formula  space group  method  enthalpy of formation [eV/atom]
CaPtSn  Pnma  DFT (r2SCAN)  -1.00
Sr15Ni16MoO48  P1  r²SCAN+U  -1.81